{"formula": "AlGeO3", "sg": "P-31m", "case": "(10-10) facet, 16.8 Å film", "xc": "hybrid DFT (HSE06)", "calculated lowest direct bandgap [eV]": 4.704}
{"formula": "As2CaK2Mg", "sg": "P-4m2", "case": "Sn_{As}, 1 in 8", "xc": "hybrid DFT (HSE06)", "remark": "doubtful: it includes the strain energy of another functional's geometry", "energy of substitution [eV]": 2.22}
{"formula": "PtSSe3Zr", "sg": "Pm", "case": "ultrathin sheet, 3 layers", "xc": "HSE06+D3", "remark": "doubtful", "VBM depth below vacuum [eV]": 5.46}
{"formula": "Al4CuMo", "sg": "P4/mmm", "xc": "EAM (force field)", "remark": "doubtful: it relaxed to a cell whose proportions differ from the given one's by over 8%", "volume [Å³/atom]": 19.0}
{"formula": "V2Ru2Ga", "sg": "Cmcm", "case": "(010) surface, 10.6 Å film", "xc": "optB86b-vdW", "calculated band gap [eV]": 0.00}
{"formula": "Se6TiZr2", "sg": "P-31m", "xc": "r2SCAN+D3(BJ)", "volume [Å³/atom]": 24.3}
{"formula": "OsTlOCl4", "case": "P substituting for O in a sheet, 1 in 4", "xc": "MVS", "vacuum work function [eV]": 6.78}
{"formula": "AlSr", "case": "(10-10) thin film, about 12 Å thick, with Ga for the outermost Al", "xc": "HISS+SOC", "density of states N(E) averaged over approximately EF ± 0.2 eV [states/eV per atom]": 0.580}
{"formula": "VW8Mo4", "sg": "R-3m", "case": "(10-11) surface, 11.4 Å film", "xc": "PET-OMat-S (machine-learned potential)", "γ_surf [J/m^2]": 3.46}
{"formula": "AuTa2", "sg": "P4/nmm", "xc": "DFT (r2SCAN)", "density of states N(E) averaged over approximately EF ± 0.4 eV [states/eV per atom]": 0.646}
{"formula": "ClF2GeK", "sg": "P21/m", "case": "(010) facet, 5.9 Å film", "xc": "hybrid DFT (HSE06)", "calculated lowest direct bandgap [eV]": 5.160}
{"formula": "UOSe", "sg": "P4/nmm", "xc": "PBEsol+SOC", "largest local magnetic moment (spin contribution) [μ_B]": 1.551, "maximum magnitude of the site-projected orbital moment [μ_B]": 1.961, "lab value": "ordered moment = 2.21 μB (for U, neutron diffraction)"}
{"formula": "Ba3FeO6Sb2", "sg": "P-3m1", "case": "neutral V_{Sb}, 36-atom cell", "xc": "hybrid DFT (HSE06)", "remark": "not the ground state", "density of states N(E) averaged over approximately EF ± 0.4 eV [states/eV per atom]": 0.170, "spin polarization near EF [%]": -15.98, "net spin magnetization integrated over the cell [μ_B]": 11.44, "largest local magnetic moment (spin contribution) [μ_B]": 3.401}
{"formula": "AuIn2Ni2", "sg": "P3m1", "case": "Ag_{Ni} (next to 6 Au, 2 In and 3 Ni), 1 in 12", "xc": "DFT (PBEsol)", "density of states N(E) averaged over approximately EF ± 0.4 eV [states/eV per atom]": 0.535}
{"formula": "Y2VIr3", "sg": "R-3m", "xc": "DFT (r2SCAN)", "heat of formation [eV per atom]": -0.91}
{"formula": "Sr2FeO3Br", "sg": "P4/nmm", "case": "sheet, 1 layer", "xc": "HSE06+D3(BJ)", "largest local magnetic moment (spin contribution) [μ_B]": 4.155}
{"formula": "AlO4W", "sg": "Cmmm", "case": "K_{W}, 1 in 4", "xc": "DFT (LDA)", "remark": "doubtful: it includes the strain energy of another functional's geometry", "energy of substitution [eV]": 5.20}
{"formula": "Pt2STe3", "sg": "C2/m", "xc": "SevenNet-l3i5 (machine-learned potential)", "remark": "doubtful: it includes the strain energy of another functional's geometry", "heat of formation [eV per atom]": -0.36}
{"formula": "Au4Pt", "sg": "I4/m", "case": "neutral Au_{Pt}, 30-atom cell, Pt-rich", "xc": "hybrid DFT (HSE06)", "remark": "doubtful: it includes the strain energy of another functional's geometry", "energy of formation [eV]": -0.08}
{"formula": "Cd2SSe3Zn2", "sg": "Amm2", "case": "Hg_{Cd}, 1 in 8", "xc": "HISS", "calculated widest band gap in the vicinity of the Fermi level [eV]": 2.160, "calculated HOMO-LUMO gap [eV]": 2.160}
{"formula": "Au11BaZn", "sg": "P-1", "case": "neutral V_{Au} (next to 10 Au), 26-atom cell", "xc": "DFT (PBEsol)", "density of states N(E) averaged over approximately EF ± 0.4 eV [states/eV per atom]": 0.279}
{"formula": "NP7Si8", "sg": "Cm", "xc": "MS-B86bl", "electron effective mass [m₀]": 0.63}
{"formula": "Cd3S2Te", "sg": "P3m1", "case": "(11-20) facet, 4.3 Å film", "xc": "hybrid DFT (HSE06)", "EA [eV]": 3.35}
{"formula": "IrOSc3", "sg": "Cmcm", "case": "S_{O}, 1 in 6", "xc": "MACE-MPA-0 (machine-learned potential)", "energy of substitution [eV]": 3.54}